Calculated properties

[r2SCAN meta-GGA] WTi5C6 [P-6m2], on the lattice of WMo5C6: density of states within about 0.4 eV of the Fermi energy = 0.398 states/eV per atom
[BEEF-vdW] LuWO4 [P2/c, monoclinic], +2.4% (010) biaxial strain: theoretical electronic band gap = 0.00 eV
[DFT (PBEsol)] Li2ZnSnTe4 [I-42m, tetragonal]: ΔE_f = -0.50 eV/atom
[PET-OMat-S (machine-learned potential)] BePbPAs [I2_12_12_1, orthorhombic]: atomic volume = 22.5 Å^3/atom